Computed values

[DFT (r2SCAN)] amorphous In-Ga-Zn oxide (In:Ga:Zn = 1:2:1), O atom (bonded to 1 In and 2 Ga; 3.03 Å from the defect) at interstitial H (charge -1; as H on metal; nearest metals Ga at 1.6 Å, Ga at 2.7 Å, Zn at 2.7 Å, Zn at 3.0 Å and Zn at 3.3 Å) (remark: not checked against measurements; a learned potential made the glass; usually not the lowest form at this charge; without the cell's charged background, about 0.2 eV higher per unit of positive charge; with the core hole its sign may differ): O 1s binding energy shift in the initial-state approximation, relative to the O mean in the pristine film = -0.27 eV, initial-state chemical shift of the O 1s XPS binding energy from the same atom's defect-free value = -0.11 eV
[rev-vdW-DF2//r2SCAN+rVV10] otherwise H-terminated Ge(001)-(2×1), reaction SiH2CH3* + H* → SiH2* + CH4(g) (elimination from an adsorbed fragment; the group's CH3 leaves with the other site's H) at the two atoms of one dimer (Ge-SiH2CH3 and Ge-H), surface cell area 2.56 nm² (remark: not checked against measurements): reaction energy to separated products at the most favorable site found = 0.86 eV
[PBEsol on r2SCAN geometries] orthorhombic Si2Ti [Cmcm], Ge dopant on a Si site (GeSi), lowest-energy inequivalent site, rich limits bounded by the elemental phases or spontaneous vacancy formation, competing compounds not considered (remark: not checked against measurements): defect formation energy of dissolved Ge, Ti-rich chemical potentials, bulk Ge reference = -0.68 eV, defect formation energy of dissolved Ge, Si-rich chemical potentials, bulk Ge reference = 0.33 eV
[rev-vdW-DF2] O adatom on the Ru(10-15) surface with an initial O areal density of 8.9 nm⁻², 1.35 nm² surface supercell (remark: the layer rearranges into a higher form than its reference, and a lower one may exist; the search may have missed a lower arrangement of the layer): change in work function due to adsorption = -0.06 eV, largest harmonic frequency of the adsorbed species = 611 cm^-1
[PBE0-D3(BJ)/SMD//B3LYP-D4] aqueous oxidation of the Si-H bond of SiH(NH2)2-H (a cluster model of hydrogen-rich nitride or polysilazane) by peracetic acid, with 3 extra water molecules treated explicitly, 1 mol L⁻¹ etchant, oxidation via a multistep mechanism (remark: this method missed its lab check; probably overstates the barrier, as another protonated group would leave first): activation free energy at 25 °C (largest rise from the reactants or any earlier minimum) = 41.8 kJ/mol, lg(k/s⁻¹) per bond from Eyring theory at 25 °C and c(etchant) = 1 mol/L = 5.5
[rev-vdW-DF2] elementary step SiH4(ads) → SiH3(ads) + H(ads) on CsCl-structured RuSi(110) terminated by both Ru and Si, at a trimethylenemethane precoverage of 2.1 nm⁻², 0.97 nm² cell, tmm: trimethylenemethane (remark: not checked against measurements; it may split as it lands): reaction energy with each species adsorbed separately = -0.16 eV
[r2SCAN+rVV10] adsorbed CH4 on β-Si3N4(10-10) with surface densities of 4.5 nm⁻² NH2 and 4.5 nm⁻² NH, 0.76 intact molecules per nm²: shortest nonbonded C···H distance between adsorbate C and surface H = 2.53 Å, largest Δd(C-H) on adsorption = 0.004 Å
[r2SCAN+rVV10] monoclinic ZrO2 (001) surface without adsorbates, etch step *OH + *OH → *O + H2O(g) (H2O forming from OH and a neighbouring OH; once the site has reacted with 2 HCl), 1.07 nm² supercell (remark: not checked against measurements; the product is barely a minimum; the surface is metastable, as it has a lower form): desorption energy E_des of the volatile product = 0.61 eV
[PBEsol on r2SCAN geometries] cubic CTi [Fm-3m], Rh dopant on a C site (RhC) (remark: not checked against measurements): Rh impurity formation energy, referenced to bulk Rh and diamond = 5.07 eV
[ωB97M-V/SMD//B3LYP-D4] B-O hydrolysis in [BF3-OSiH3]⁻, a cluster representing borosilicate glass (aq), extra explicit H2O: 3, medium: pure water, mechanism: direct with no adduct (remark: this method missed its lab check): activation free energy at 25 °C (largest rise from the reactants or any earlier minimum) = 158.0 kJ/mol, log10 of the per-bond transition state theory rate in s⁻¹ at 25 °C in pure H2O = -14.9
[DFT (r2SCAN)] N on Si's site with added H near the interface of Si4O5N2 on Si(001), 7.3 Å into the Si from interface 1 (remark: one site in one model; the passivant doesn't stay bonded at the defect; not checked against measurements): dissociation energy for release of a free H atom, defect charge q = 0 in both initial and final states = 2.89 eV, E_bind (isolated H atom reference, E_F = E_VBM(Si), > 0 if bound) = 2.89 eV, hydrogen binding energy referenced to the free atom for a Fermi level in the middle of the silicon band gap (positive when bound) = 2.89 eV, H binding energy with respect to the isolated atom, Fermi energy at the conduction-band edge of Si (positive if binding is favourable) = 2.80 eV
[r2SCAN+rVV10] wurtzite (B4) ZnO with a bare (10-10) surface, Cl atom (bonded to 2 Zn of the surface; Cl-surface Zn 2.20 to 2.52 Å) of the adsorbed product of the step TiCl3* → TiCl2* + Cl* (earlier: TiCl4 dissociates at its bond to Cl), surface coverage 0.75 nm⁻² (remark: the product may have lower forms): height z (z = 0 at the top heavy atom of the adsorbate-free surface) = 1.9 Å
[PBEsol ΔSCF on r2SCAN+rVV10 geometries] clean α-quartz SiO2(0001), reconstructed with Si–O–Si bridges, surface Si atom (bonded to 3 O, and to N of the adsorbate; 0.1 Å below the adsorbate-free surface's top heavy atom) beside the adsorbed product of the step SiMe3(NMe2) → SiMe3* + NMe2*, surface coverage 0.70 nm⁻² (remark: its lab check passed, but had no case like this; the product may have lower forms): BE(Si 2p3/2) relative to E_vac of the surface prior to adsorption (single-line experimental calibration) = 108.12 eV, ΔBE(Si 2p3/2) vs. the substrate peak = -0.62 eV
[DD-PBE0 on HSE06 geometries] baddeleyite-type HfO2, N–Sc complex (NO–ScHf), charge +1, spin 1/2, on the O site with 3 Hf at a mean 2.08 Å, about C1 symmetry, nucleus: Hf with 7 O at 2.03 to 2.25 Å, 3.09 Å from the atom with the most spin (remark: the isotropic part lacks core polarization): A_iso(¹⁷⁷Hf) = 26.2 MHz, ¹⁷⁷Hf anisotropic hyperfine parameter b (A∥ = a + 2b) = 2.54 MHz
[HISS] near-interface O vacancy in Al2O3/Al0.25Ga0.75N(0001), 4.8 Å into the amorphous Al2O3 from interface 1, the Ga face, (0001), of Al0.25Ga0.75N against Al2O3, total charge 0, reaction: the O vacancy + H2 → 2 H on its cations (remark: one path at one site in one model; an end point may not be fully relaxed; more than one step, with one saddle converged; the products have a lower arrangement; not checked against measurements): barrier height for the reverse reaction = 1.99 eV
[rev-vdW-DF2] SiH3SiHSiH3/NbSi2(10-12) (Si termination, N(CH3)2 precoverage 3.9 nm⁻²), 1.53 nm² surface supercell (remark: this method missed its lab check on clean surfaces; the surface itself rearranges; the layer rearranges into a higher form than its reference, and a lower one may exist; an adsorbed state may be short-lived): formation energy relative to SiH4(g) and H2(g) = -0.94 eV, change in E_ads with respect to the pristine surface (positive = less strongly bound) = 0.71 eV
[DFT (r2SCAN)] cubic NiSi2 [Fm-3m], La diffusion by exchange with a vacancy, on the Si sublattice, in a pair with one Si vacancy (remark: not checked against measurements): solute–vacancy binding energy (positive = attractive) = 3.14 eV
[DFT (r2SCAN)] amorphous In-Ga-Zn oxide (In:Ga:Zn = 5:1:3), In atom (bonded to 5 O and 1 H; to 6 O without the defect; 1.84 Å from the defect) at an O vacancy holding one H (charge -1; as H on metal; the missing O was bonded to 4 In; nearest metals In at 1.7 Å, In at 1.8 Å, In at 2.2 Å, In at 2.4 Å and Zn at 3.2 Å) (remark: such values missed their lab check, which had only other elements; a learned potential made the glass; it may ionize in a larger cell; metals trap two of the electrons, and in HSE06 such forms are almost never as stable as charge +1): ¹¹⁵In quadrupolar coupling constant C_Q = 227 MHz, asymmetry parameter η of the electric field gradient tensor = 0.65
[r2SCAN+rVV10//rev-vdW-DF2] cyclo[CH(SiI2)CHCHCHCH] adsorbed on Mo/Si-terminated tetragonal MoSi2(110) (remark: the same calculation in rev-vdW-DF2 missed its lab check; some starts fell apart, so it may be short-lived): ΔE_form (ref. HI(g), SiH4(g), CH4(g), H2(g)) = 1.76 eV
[hybrid DFT (HSE06)] cubic O3Y2 [Ia-3], Bi dopant on an Y site (BiY), charge +1, spin 1/2, on the Y site with 6 O at a mean 2.28 Å, about S6 symmetry, nucleus: Y with 6 O at 2.24 to 2.33 Å, 4.03 Å from the atom with the most spin, mean of 6 alike (remark: this charge is never the stable one; the isotropic part lacks core polarization): ⁸⁹Y isotropic hyperfine coupling constant = -1.15 MHz, ⁸⁹Y uniaxial hyperfine constant (A∥ − a_iso)/2 = -0.33 MHz
[r2SCAN on HSE06 geometries] GaP, Sn dopant on a P site (SnP), charge +1, spin 1, about C3v symmetry, nucleus: Ga with 3 P at 2.32 to 2.34 Å and 1 Sn at 2.64 Å, 2.64 Å from the atom with the most spin, mean of 3 alike (remark: the ground state is unsure; the isotropic part lacks core polarization; in a test radical the isotropic part was over 25% off the all-electron value): isotropic hyperfine parameter a(⁶⁹Ga) = -4.88 MHz, dipolar hyperfine coupling T(⁶⁹Ga) (A∥ = A_iso + 2T) = 21.7 MHz
[r2SCAN+rVV10] otherwise H-covered Si(110), band of the Si-H stretch of SiH bonded to three Si (one mode per cell) at the reacting site after the step Si2H6(g) → SiH3* + SiH3* (at two bonded surface atoms (bare Si and bare Ge)), 1.3 nm² cell (remark: the product may have lower forms): harmonic frequency = 2170 cm^-1, anharmonic frequency (Morse estimate) = 2091 cm^-1, harmonic frequency of the deuterated isotopologue (D replacing H) = 1560 cm^-1
[DD-r2SCAN] β-Ga2O3 [C2/m], C on O's site next to Zn on Ga's site, in its lowest form at each charge (remark: the pair may not be bound; not checked against measurements): trace of the relaxation volume tensor for q = -1, E_F at the VBM = 8.9 Å^3, relaxation volume for q = -1, E_F at the CBM = 1.7 Å^3, dE_f/dε_∥ ((001) biaxial strain, tension positive, charge state -1, E_F = E_VBM) = -333 meV/%, slope of defect formation energy vs. tensile strain, uniaxial stress along [100], charge -1, Fermi level at the valence band edge = -121 meV/%
[r2SCAN with HSE06 band edges] orthorhombic MgO2Zn [Pmc21], Fe dopant on a Mg site (FeMg), ordered phase of the alloy (remark: less sure for a partly filled d or f shell; the host's gap may be too narrow; this method missed its lab check): transition level ε(+/0) measured from the VBM = 3.30 eV, donor ionization energy (+/0) = 0.56 eV